| Compound | Space group | Case | Method | Vacuum work function [eV] | experiment |
|---|---|---|---|---|---|
| monoclinic CuNb<sub>4</sub>Te<sub>2</sub>Se<sub>6</sub> | C2/m | (1 0 0) surface | r2SCAN+rVV10 | 5.3 | - |
| Mg2Au | Pnma | (013) surface | r²SCAN | 3.9 | - |
| orthorhombic NbSi | Immm | (1 0 1) surface | r²SCAN | 3.7 | - |
| orthorhombic Sc<sub>3</sub>Se | Pnma | (1 0 1) surface | r²SCAN | 3.2 | - |
| Nb5Si3 | P63/mcm | (10-11) surface | r²SCAN | 3.9 | - |
| Zr3In2N | P4132 | (110) surface | r²SCAN | 4.0 | - |
| orthorhombic Th<sub>2</sub>Al<sub>3</sub>Si<sub>4</sub> | Cmce | (0 0 1) surface | r²SCAN | 3.9 | - |
| trigonal Ti<sub>3</sub>MoGa<sub>2</sub> | P-3m1 | (01-12) surface | r²SCAN | 4.5 | - |
| CsCl-type RuSi | Pm-3m | (2 1 0) surface | r2SCAN+rVV10 | 4.8 | - |
| body-centered cubic K | - | (1 1 0) surface | r²SCAN | 2.4 | work function 2.39 eV (single crystal, (110) face) |
| tetragonal Y<sub>3</sub>Ge<sub>2</sub> | P4/mbm | (2 1 1) surface | r²SCAN | 3.3 | - |
| Nb6RhAu | Pm-3 | (201) surface | r²SCAN | 4.1 | - |
| C14 ZrAl2 | P63/mmc | (10-12) surface | r²SCAN | 3.7 | - |
| Li2Sr2Nb3O10 | I4/mmm | (100) surface | r²SCAN | 2.4 | - |
| tetragonal RaSc<sub>2</sub>O<sub>2</sub> | I4/mmm | (0 0 1) surface | r2SCAN+rVV10 | 2.2 | - |
| tetragonal Nb<sub>4</sub>MoSb<sub>4</sub> | I4/m | (1 1 0) surface | r²SCAN | 4.1 | - |
| tetragonal Pd<sub>8</sub>Sn<sub>2</sub>As | P4/mmm | (1 1 2) surface | DFT-LDA | 5.0 | - |
| monoclinic Sc<sub>5</sub>ZrC<sub>4</sub> | C2/m | (1 0 0) surface | r²SCAN | 3.5 | - |
| Nb5N6 | P63/mcm | (10-12) surface | r²SCAN | 3.4 | - |
| orthorhombic La<sub>2</sub>Cu<sub>5</sub>Ga<sub>3</sub> | Ibam | (3 2 1) surface | r²SCAN | 3.8 | - |
| TiNiSi-type ScRuSi | - | (1 0 1) surface | r²SCAN | 3.5 | - |
| Hf2TiN3 | I4/mmm | (110) surface | GGA-PBEsol | 2.4 | - |
| Hf2ZrFe9 | R-3m | (01-18) surface | r²SCAN | 3.9 | - |
| tetragonal Nb<sub>2</sub>MoB<sub>2</sub> | P4/mbm | (2 0 1) surface | r²SCAN | 4.4 | - |
| Sc6FeTe2 | P-62m | (10-10) surface | r²SCAN | 3.2 | - |
| orthorhombic Pt<sub>2</sub>PdSi | Pnma | (1 0 1) surface | r²SCAN | 4.9 | - |
| NiAs-type ZrTe | P63/mmc | (20-21) surface | r²SCAN | 3.6 | - |
| monoclinic Ru<sub>3</sub>Ir<sub>7</sub> | C2/m | (1 1 -2) surface | r²SCAN | 5.3 | - |
| orthorhombic Mn<sub>5</sub>Ir | Cmmm | (0 2 1) surface | r²SCAN | 3.8 | - |
| monoclinic Ag<sub>3</sub>BiSe<sub>4</sub> | C2/m | (1 1 1) surface | r²SCAN | 4.7 | - |
| ErCu4Be | P-6m2 | (11-21) surface | r²SCAN | 4.0 | - |
| Sc2BiSe | P63/mmc | (10-11) surface | r²SCAN | 4.1 | - |